Computed values

r2SCAN+U gives NiSnTeO6 in P-31c an electron DOS effective mass of 0.30 mₑ, a NC (300 K) of 4.1e+18 per cm³, an energy difference from the first conduction band to the next with the same spin of 1.60 eV, a hole effective mass mp* of 3.3 mₑ, a valence-band density-of-states effective mass of 6.9 mₑ and an effective density of states at the valence band edge at 300 K of 4.5e+20 per cm³.

r2SCAN predicts that SrPt2InSn in P4/nmm has a volume-normalized absorption cross section of a small nanosphere in water (400–700 nm) of 30 μm²/μm³ and a volume-normalized absorption cross section of a small nanosphere in water (700–1350 nm) of 5.6 μm²/μm³.

r2SCAN+rVV10 predicts that Pd2TeSe6 in P-31m (remark: metallic, and in good metals electrons carry most of the heat) has a Pugh ratio (K/G) of 2.50, a vl of 3.74 km s⁻¹, a transverse sound velocity of 1.91 km s⁻¹, a Debye velocity of 2.14 km s⁻¹, a θD of 230 K and a κph,min of 0.55 W/(m·K).

r2SCAN gives AlAs3O9 in Cc an Al 3p orbital occupancy per atom of 0.7, an occupied Al 3p band center relative to the valence band maximum of -4.70 eV, an As 4s orbital occupancy per atom of 0.5, an occupied As 4s band center relative to the valence band maximum of -9.21 eV, an As 4p orbital occupancy per atom of 1.2 and an occupied As 4p band center relative to the valence band maximum of -5.15 eV.

r2SCAN+U predicts that K2TlUBr6 in C2/m has an electron mass 7° off the c-axis of 1.1 mₑ, an electron effective mass along the b axis of 1.1 mₑ and an electron effective mass m* along a direction tilted 7° from the reciprocal axis a* of 4.2 mₑ.

r2SCAN+rVV10 predicts that Na6SnCl8 in Fm-3m has an electric field gradient (EFG) Vzz at sodium nuclei of 0.099 ×10²¹ V/m², an electric field gradient asymmetry η at the sodium nucleus of 0.64, a size of the Na NMR quadrupolar coupling CQ of 0.248 MHz, a max. NQR freq. (Na) of 0.132 MHz and an electric field gradient (EFG) Vzz at tin nuclei of 0.00 ×10²¹ V/m².

r2SCAN gives CrNi3Ir in P21/m a Cr 3d orbital occupancy per atom of 5.0, an occupied Cr 3d band centre relative to EF of -2.35 eV, a Ni 3d orbital occupancy per atom of 8.8, an occupied Ni 3d band centre relative to EF of -2.16 eV, an Ir 5d orbital occupancy per atom of 8.0 and an occupied Ir 5d band centre relative to EF of -3.77 eV.

r2SCAN+rVV10 shifted to the HSE06 gap predicts that AcHIBr in R3m has a refractive index at 589 nm (E ⊥ c) of 2.14 and a n (E ∥ c, λ = 589 nm) of 2.09.

HSE06 gives C20H42S2 in P-1 a computed direct gap Eg^dir of 5.86 eV and a computed band gap with SOC of 5.65 eV.

r2SCAN gives Sr2Ir4Sn3Ge in P-4m2 an unscreened plasma frequency of 3.65 eV, a vF,rms of 5.00 ×10⁵ m/s, a λ × ρ0 of 19.4 ×10⁻¹⁶ Ω m², a minimum plasma energy ħω_p of 1.87 eV, a ħω_p (max) of 4.28 eV and a figure of merit ρλ along the optimal transport axis of 14.3 ×10⁻¹⁶ Ω m².

r2SCAN gives Sr2RhPdAl6 in R-3m a color coordinate L* of 78, a CIELAB red-green coordinate a* of -3, a yellowness (b*) of 1 and a CIELAB chroma of 3.

r2SCAN predicts that LiSr2ReO6 in I4/m has a Re 5d orbital occupancy per atom of 3.8, an occupied Re 5d band center relative to the valence band maximum of -4.82 eV, an O 2p orbital occupancy per atom of 5.0 and an occupied O 2p band center relative to the valence band maximum of -1.99 eV.

r2SCAN predicts that La2PdPtAl2 in Pmc2_1 has a ρλ figure of merit along the worst transport axis of 49.1 ×10⁻¹⁶ Ω m².

r2SCAN gives SrPt2GaGe in P4/nmm a Sr 4d contribution to N(EF) in states per eV per Sr atom of 0.37, a Pt 5d contribution to N(EF) in states per eV per Pt atom of 0.30, a Ga 4s contribution to N(EF) in states per eV per Ga atom of 0.089, a Ga 4p contribution to N(EF) in states per eV per Ga atom of 0.36, a Ge 4s contribution to N(EF) in states per eV per Ge atom of 0.048 and a Ge 4p contribution to N(EF) in states per eV per Ge atom of 0.43.

r2SCAN gives BaSr2Ag9 in R-3m a Ba 5p orbital occupancy per atom of 6.0, an occupied Ba 5p band centre relative to EF of -14.10 eV, an Ag 4d orbital occupancy per atom of 9.9 and an occupied Ag 4d band centre relative to EF of -4.83 eV.

r2SCAN predicts that Hf2CrSi2 in C2/m has a computed band gap with SOC of 0.00 eV.